First-principles data

Calculations on MoZnF6 in R-3, No. 148 with r2SCAN meta-GGA yield an E_form of -2.66 eV per atom.

With r2SCAN meta-GGA, we obtain for Ni4Ag5 in I4/mmm, No. 139 an E_form of 0.11 eV per atom.

With SevenNet-l3i5 (machine-learned potential), we obtain for Al3In3P2As4 in P3m1, No. 156 an E_form of -0.36 eV per atom.

With DFT (PBEsol), we obtain for Mg2CuAlS4 in I-42m an E_form of -1.12 eV per atom.

With r2SCAN meta-GGA, we obtain for Ca2SrNP in P4/mmm, No. 123 an E_form of -1.13 eV per atom.

With DFT (PBEsol), we obtain for aluminum antimonide in Cmcm, No. 63 an E_form of 0.01 eV per atom. Experimentally, AlSb (zincblende, F-43m) has a formation enthalpy of -50.4 kJ/mol (298.15 K).

Calculations on Ga2NiCo in Pm, No. 6 with DFT (PBEsol) yield an E_form of -0.24 eV per atom.

With r2SCAN meta-GGA, we obtain for Ag3RhTiHf in P4mm, No. 99 an E_form of -0.24 eV per atom.

With HSE06+D3(BJ), we obtain for Hf2TaSe4Te2 in C2/m (remark: doubtful: it includes the strain energy of another functional's geometry) an E_form of -1.08 eV per atom.

Calculations on C8H4N2O2 in P2_1/c, No. 14 with r²SCAN+D3(BJ) yield an E_form of -0.16 eV per atom.

Calculations on FeNiSb2O8 in Cmmm, No. 65 with DFT (PBEsol) yield an E_form of -1.29 eV per atom.

Calculations on Al6InZnCo8 in Fmmm, No. 69 with DFT (PBEsol) yield an E_form of -0.44 eV per atom.